Calculated properties

We ran LAK on r2SCAN geometries on an O atom (bonded to 3 In and 1 Ga; 3.46 Å from the defect) at interstitial H (charge -1; as a hydroxyl; nearest metals Ga at 2.5 Å, Ga at 2.6 Å, In at 2.7 Å, In at 2.7 Å and In at 2.8 Å) in amorphous oxide with a metal composition of In:Ga:Zn = 2:1:1 (remark: such values missed their lab check; a learned potential made the glass; metals trap two of the electrons, and in HSE06 such forms are almost never as stable as charge +1; includes a lasting rearrangement of the glass) and found that its C_Q(¹⁷O) is 2.76 MHz.
When an O atom (bonded to 3 In and 1 Ga; 3.86 Å from the defect) at an O vacancy holding one H (charge +1; as H on metal; the missing O was bonded to 2 In and 1 Ga; nearest metals Ga at 1.8 Å, In at 2.0 Å, In at 2.4 Å, Zn at 3.2 Å and Zn at 3.3 Å) in amorphous InGaZnO₄ cooled from the melt at 3 K/ps is calculated with HSE06 on r2SCAN geometries (remark: such values missed their lab check; a learned potential made the glass), the C_Q(¹⁷O) is -2.66 MHz.